Calculated properties

orthorhombic Zn3HgS4 (No. 65) by DFT (PBEsol) -> lowest zone-centre optic mode frequency (negative when imaginary) -96.91 cm^-1
monoclinic MgZn5S2Se4 (No. 8), -0.5% uniaxial strain parallel to [001] by TASK -> calculated bandgap energy 3.24 eV
SiO2 (P21/c), -0.8% biaxial strain in the (001) plane by optPBE-vdW -> strain energy Es 0.496 meV per atom, average of the two in-plane principal stresses (tension taken as positive) -0.440 GPa
tetragonal TiTa2W (No. 123), lattice parameters set to TiTa2Cr values by DFT (PBEsol) -> lowest zone-centre optic mode frequency (negative when imaginary) 96.72 cm^-1
hexagonal MoGaB4 (No. 191) by MACE-MPA-0 (machine-learned potential) -> bulk modulus 130 GPa
tetragonal Nb7Pt (No. 123) by r2SCAN+SOC -> calculated bandgap energy 0.00 eV
tetragonal Ge3C (No. 115) by optPBE-vdW -> lowest zone-centre optic mode frequency (negative when imaginary) 96.99 cm^-1
Co2Mn3O8 (P63mc) by DFT (PBEsol) (remark: not the ground state) -> Hill-averaged shear modulus GH 86.06 GPa, E_Hill 226.3 GPa, elastic constant C11 362.6 GPa, elastic constant C12 165.3 GPa, elastic constant C13 139.1 GPa, elastic constant C33 256.3 GPa